Simulation summary

A neutral Co vacancy in SrCo<sub>2</sub>Ga<sub>2</sub> (I4/mmm, tetragonal) (25-atom cell, chemical potentials of the pure elements) was studied in PET-OMat-S (machine-learned potential), where its formation energy equals 0.33 eV.
A neutral Zn vacancy (site 1 of 7) in MgZn<sub>7</sub>S<sub>5</sub>Se<sub>3</sub> (Cm, monoclinic) (32-atom cell, chemical potentials of the pure elements) was studied in HSE06 (remark: doubtful: it includes the strain energy of another functional's geometry), where its formation energy equals 4.56 eV.
Neutral Ta on the Mo site (site 2 of 2) in TaNbMo<sub>2</sub>S<sub>8</sub> (Pmm2, orthorhombic) (24-atom cell, chemical potentials of the pure elements) was studied in rVV10, where its formation energy equals -0.67 eV.
Within r²SCAN+D4, a neutral Ag-on-S antisite in AgS2 (Pa-3) (24-atom cell, S-rich) is found to have a formation energy of 1.74 eV.
A neutral Yb vacancy in LiYbCu2P2 (P-3m1) (24-atom cell, from the pure elements) was studied in BEEF-vdW (remark: doubtful: it includes the strain energy of another functional's geometry), where its formation energy equals 4.38 eV.
The neutral Ga self-interstitial in In<sub>3</sub>Ga<sub>2</sub>P<sub>4</sub>Sb (P1, triclinic) (40-atom cell, chemical potentials of the pure elements) was studied in HSE06 (remark: doubtful: it includes the strain energy of another functional's geometry), where its formation energy equals 3.11 eV.
Neutral Si on the C site in GeSiCSn (I2<sub>1</sub>2<sub>1</sub>2<sub>1</sub>, orthorhombic) (32-atom cell, chemical potentials of the pure elements) was studied in PBEsol+D3(BJ) (remark: doubtful: it includes the strain energy of another functional's geometry), where its formation energy equals -0.33 eV.
A neutral Sb vacancy in Sr<sub>5</sub>Ge<sub>2</sub>Sb (Fmmm, orthorhombic) (32-atom cell, chemical potentials of the pure elements) was studied in PBEsol, where its formation energy equals 3.42 eV.
Within r2SCAN, a neutral Cu vacancy in ZrIr2Cu (P4/mmm) (32-atom cell, from the pure elements) is found to have a formation energy of 1.95 eV.
Within PET-OMat-S (machine-learned potential), neutral Al on the Pt site (10-fold site) in CaPt<sub>4</sub>Al<sub>6</sub> (P-6m2, hexagonal) (66-atom cell, chemical potentials of the pure elements) is found to have a formation energy of 2.02 eV.
Within LDA, a neutral P vacancy in Al2GaInP4 (#121) (40-atom cell, from the pure elements) (remark: doubtful: it includes the strain energy of another functional's geometry) is found to have a formation energy of 3.78 eV.
Within PBEsol, a neutral W vacancy (next to 4 Ti and 4 W) in TiTaW<sub>2</sub> (P-3m1, trigonal) (36-atom cell, chemical potentials of the pure elements) is found to have a formation energy of 3.74 eV.
Within r²SCAN+rVV10+SOC, a neutral W vacancy (site 2 of 2) in VW<sub>4</sub>Si<sub>10</sub> (Fmmm, orthorhombic) (45-atom cell, chemical potentials of the pure elements) (remark: doubtful: it includes the strain energy of another functional's geometry) is found to have a formation energy of 3.76 eV.
Within AM05, a neutral Si vacancy in PtSiSb (Pbca) (24-atom cell, from the pure elements) (remark: doubtful: it includes the strain energy of another functional's geometry) is found to have a formation energy of 2.42 eV.
A neutral B vacancy (site 3 of 4) in B<sub>3</sub>P<sub>2</sub>As (Pmm2, orthorhombic) (24-atom cell, chemical potentials of the pure elements) was studied in r2SCAN, where its formation energy equals 3.21 eV.
A neutral Si-on-C antisite (next to 3 Ta and 3 Ti) in TaTi2C2Si (P-3m1) (48-atom cell, from the pure elements) was studied in MS0 (remark: doubtful: it includes the strain energy of another functional's geometry), where its formation energy equals 4.13 eV.
Within BEEF-vdW, a neutral Ga vacancy (7-fold site) in HfV<sub>6</sub>Ga<sub>6</sub> (Immm, orthorhombic) (26-atom cell, chemical potentials of the pure elements) (remark: doubtful: it includes the strain energy of another functional's geometry) is found to have a formation energy of 2.29 eV.
A neutral Pd vacancy in PdMoP<sub>2</sub> (P6<sub>3</sub>/mmc, hexagonal) (32-atom cell, chemical potentials of the pure elements) was studied in r2SCAN, where its formation energy equals 1.12 eV.
Within r²SCAN+D3(BJ), a neutral Ca vacancy in Ca<sub>2</sub>Cu<sub>4</sub>Zn<sub>3</sub>Al (P-4m2, tetragonal) (30-atom cell, chemical potentials of the pure elements) is found to have a formation energy of 3.38 eV.
A neutral Sr vacancy (16-fold site) in SrPd<sub>2</sub>Ga (R-3m, rhombohedral) (48-atom cell, chemical potentials of the pure elements) was studied in r2SCAN, where its formation energy equals 1.64 eV.
Within MACE-MPA-0 (machine-learned potential), a neutral Se-on-Sb antisite in β-KP2SbSe6 (P21) (40-atom cell, from the pure elements) is found to have a formation energy of 1.27 eV.
Within HSE06, a neutral W-on-Ga antisite in WGa4 (Im-3m) (25-atom cell, W-rich) (remark: doubtful: it includes the strain energy of another functional's geometry) is found to have a formation energy of 4.34 eV.
A neutral O vacancy in Sc<sub>3</sub>InO (Pm-3m, cubic) (35-atom cell, chemical potentials of the pure elements) was studied in HSE06 (remark: doubtful: it includes the strain energy of another functional's geometry), where its formation energy equals 6.37 eV.
Within r²SCAN+D3(BJ), a neutral S vacancy (site 2 of 4) in TaMoS<sub>4</sub> (R3m, rhombohedral) (24-atom cell, chemical potentials of the pure elements) is found to have a formation energy of 3.06 eV.
Within PET-OMAD-S (machine-learned potential), a neutral Ga vacancy in Mg<sub>5</sub>Rh<sub>4</sub>Ga<sub>2</sub> (P-1, triclinic) (33-atom cell, chemical potentials of the pure elements) is found to have a formation energy of 2.67 eV.
Neutral Mg on the Ag site in Ca<sub>3</sub>Mg<sub>2</sub>Ag (P4/mmm, tetragonal) (24-atom cell, chemical potentials of the pure elements) was studied in OFR2 (remark: doubtful: it includes the strain energy of another functional's geometry), where its formation energy equals 0.42 eV.
Within LDA, a neutral Sb vacancy in RuSbP (Pmn2<sub>1</sub>, orthorhombic) (24-atom cell, chemical potentials of the pure elements) (remark: doubtful: it includes the strain energy of another functional's geometry) is found to have a formation energy of 2.52 eV.
Within PBEsol, a neutral La vacancy in La<sub>2</sub>Pt<sub>3</sub>IrSn<sub>4</sub> (C222, orthorhombic) (30-atom cell, chemical potentials of the pure elements) is found to have a formation energy of 4.10 eV.
Neutral K on the Cs site in CsKCdSn (Amm2, orthorhombic) (32-atom cell, chemical potentials of the pure elements) was studied in HSE06 (remark: doubtful: it includes the strain energy of another functional's geometry), where its formation energy equals -0.06 eV.
A neutral Sb vacancy (site 3 of 8) in InGa<sub>6</sub>AlSb<sub>8</sub> (P1, triclinic) (32-atom cell, chemical potentials of the pure elements) was studied in PET-MAD-S 1.6+D3(BJ) (machine-learned potential), where its formation energy equals 3.07 eV.
A neutral Sn-on-In antisite in MnIn2SnO6 (R-3) (30-atom cell, from the pure elements) was studied in vdW-DF2 (remark: not the ground state; doubtful: it includes the strain energy of another functional's geometry), where its formation energy equals 1.17 eV.
Within LDA, a neutral Au vacancy (4-fold site) in Ba<sub>2</sub>MgAu<sub>3</sub>Zn<sub>4</sub> (P-4m2, tetragonal) (30-atom cell, chemical potentials of the pure elements) (remark: doubtful: it includes the strain energy of another functional's geometry) is found to have a formation energy of 2.17 eV.